DFT results

We ran DFT (r2SCAN) on monoclinic Ca$_2$NiSn$_2$ [C2/m] and found that its elastic stiffness constant C$_{44}$ is 34.0 GPa, its elastic stiffness constant C$_{55}$ is 35.6 GPa, its elastic stiffness constant C$_{66}$ is 26.4 GPa, its elastic stiffness constant C$_{15}$ is -1.5 GPa, its elastic stiffness constant C$_{25}$ is 7.9 GPa and its elastic stiffness constant C$_{35}$ is -3.3 GPa.
We ran r²SCAN+rVV10 on orthorhombic Zr$_2$GaTe [Cmcm] and found that its elastic stiffness constant C$_{11}$ is 170 GPa, its elastic stiffness constant C$_{12}$ is 32.3 GPa, its elastic stiffness constant C$_{13}$ is 75.0 GPa, its elastic stiffness constant C$_{22}$ is 61.4 GPa, its elastic stiffness constant C$_{23}$ is 30.5 GPa and its elastic stiffness constant C$_{33}$ is 190 GPa.